{"compound": "gaseous BOF⁺", "system": "doublet, cation of: fluorooxoboron", "method": "ωB97X-D3(BJ)", "ω_1 (harmonic, 4 modes in ascending order) [cm⁻¹]": 398, "ω_2 (harmonic, 4 modes in ascending order) [cm⁻¹]": 450, "ω_3 (harmonic, 4 modes in ascending order) [cm⁻¹]": 986, "ω_4 (harmonic, 4 modes in ascending order) [cm⁻¹]": 1960}
{"compound": "dissociation of adsorbed cyclo[CH2CH2CH2CH2CH2CH2CH2CH] into cyclo[CH2CH2CH2CH2CH2CH2CHCH]* and H* on Ir(211)", "method": "optB88-vdW//rev-vdW-DF2", "remark": "not checked against measurements", "ΔE_rxn (species adsorbed separately) [eV]": -0.78}
{"compound": "a layer of atomic O on the Si-terminated TaSi2(10-12) surface", "system": "4.9 O atoms/nm²", "method": "RPBE on rescaled rev-vdW-DF2 geometries", "remark": "the same calculation in rev-vdW-DF2 missed its lab check on pure metals", "mean adsorption energy per O atom (O taken from gaseous H2O minus H2, negative if exothermic) [eV]": -1.04}
{"compound": "hcp Ru(0001) / one sheet of h-BN / hcp Ru(0001) junction", "system": "layers listed bottom up, coincidence at 13:16:13 surface cells, strain ≤ 1.4%, successive twists 14° then 14° between close-packed directions, zigzag direction for the 2D sheet", "method": "LAK + Landauer transport", "remark": "the same calculation in r2SCAN missed its lab check on sharp joins of pure metals; an idealized interface; a layer is distorted or partly rebuilt", "RA product [fΩ m²]": 3.63, "mean electron reflectance [%]": 85.9, "Landauer conductance per unit area [×10¹⁵ S/m²]": 0.2370}